First-principles data

At the RPBE//r2SCAN+rVV10 level, the removal of one surface atom as PdF2(g) on Pd(111) slab, initially bare, with F surface coverage of 3.8 atoms per square nanometre (0.79 nm² supercell) (remark: not checked against measurements; an upper bound; its electronic state is in doubt; r2SCAN+rVV10's magnetism here may be an artefact) shows a removal energy at the easiest site found, with any ligands taken from the surface of 2.51 eV.
According to HSE06, the S_O-Mg_Hf complex in monoclinic HfO2 (lowest-energy configuration for each charge state) (remark: not checked against measurements) has a shift of the defect formation energy on -1.5% hydrostatic volume change, q = -2, Fermi level pinned at the valence band maximum of 142 meV, a shift of the defect formation energy on +1.5% hydrostatic volume change, q = -2, Fermi level pinned at the valence band maximum of -139 meV, a formation energy at -2% (001) biaxial strain relative to the unstrained crystal, charge state -2, Fermi level at the valence band maximum of 603 meV, a formation energy at +2% (001) biaxial strain relative to the unstrained crystal, charge state -2, Fermi level at the valence band maximum of -520 meV, a formation energy change ΔE_form at the VBM for defect charge -2 (uniaxial stress ∥ [100], -1% strain) of 94 meV and a formation energy change ΔE_form at the VBM for defect charge -2 (uniaxial stress ∥ [100], +1% strain) of -99 meV.
According to r2SCAN+rVV10, a free-standing (001) film of 6 cation layers cut from antipolar orthorhombic (Pbca) ZrO2 (indexed on a 10.1 × 5.3 × 5.1 Å cell, bare, doped with 2 La for Zr and 1 O vacancy per 53 Å² cell, dopants in the outermost cation layer) (remark: not checked against measurements) has a mean CN_eff(La) of 4.8, an avg. bond length (La) of 2.372 Å, an average q_Bader(La) of 2.12 e, a smallest lanthanum–lanthanum spacing of 4.22 Å, a shortest La–V_O distance of 2.32 Å and a mean Δ(bond vector) far from dopants of 0.03 Å.
At the r2SCAN level, an O atom (neighbours Zn at 2.04 Å (which has 4 O), Zn at 2.10 Å (4 O), In at 2.15 Å (5 O), In at 2.16 Å (5 O); 3.14 Å from the defect) at an O vacancy with one H 2.0 Å away (charge 0; as H on metal; the missing O was bonded to 2 In and 2 Zn; the metals nearest to the vacant site are In at 2.1 Å, In at 2.2 Å, Zn at 2.2 Å, Zn at 2.4 Å and Zn at 3.4 Å) in amorphous InGaZnO_x (In/Ga/Zn molar ratio 2/1/1) (remark: not checked against measurements; a learned potential made the glass; it may ionize in a larger cell; this form is never the stable one in HSE06) shows a ¹⁷O a_iso of -60.0 MHz, a principal ¹⁷O hyperfine coupling constant of smallest magnitude of -52.3 MHz, an oxygen-17 principal hyperfine parameter A of intermediate magnitude of -52.4 MHz and a principal value of A(¹⁷O) with the largest magnitude of -75.4 MHz.
According to HSE06, a Ge monovacancy in the vicinity of the Si0.75Ge0.25(110)/SiO2 interface with Si0.75Ge0.25 epitaxially strained to Si (4.8 angstroms inside the Si0.75Ge0.25 from interface 1, at a site with 1 Ge and 3 Si bonds) (remark: one site in one model; a nearby site is lower; a lower state of another sort isn't counted; the carrier is trapped on other atoms nearby; this method missed its lab check) has an effective U for charge state 0 of 0.84 eV and an effective U for charge state -1 of 0.08 eV.
At the transition-state theory on ωB97M-V//r2SCAN+rVV10 level, the reaction O-H* + SiH2Cl2 → O-SiH2Cl* + HCl (first ligand exchange) on hydroxylated wurtzite ZnO(10-10) with 3.0 singly coordinated (terminal) OH, 3.0 bridging OH and 3.0 H2O per nm² (1.34 nm² supercell) (remark: r2SCAN+rVV10 missed its lab check on barriers; a higher saddle may lie on the way) shows a lg(k/s⁻¹), adsorbed state → TS, at 400 °C of 6.9.
According to HSE06, the S_O-Mg_Si complex in low quartz (O2Si) (charge +1, spin 1/2, about C1 symmetry, nucleus: Mg with 4 O at 1.84 to 2.16 Å, part of the defect, 3.45 Å from the atom with the most spin) (remark: this charge is never the stable one) has a CQ(²⁵Mg) of 21.1 MHz, a nuclear quadrupole coupling asymmetry η of 0.63 and a Voronoi atomic spin population ρ of -0.001 electrons.
At the LDA level, GaN in the flat-layer P6_3/mmc-type hexagonal structure (planarity imposed), with Ca on 8.33% and Hf on 8.33% of cation sites (-2% biaxial strain relative to the wurtzite phase's (0001) plane, one Ga40Ca4Hf4N48 SQS cell) (remark: not checked against measurements) shows an a-axis lattice parameter of 3.171 Å and a lattice constant c of 5.273 Å.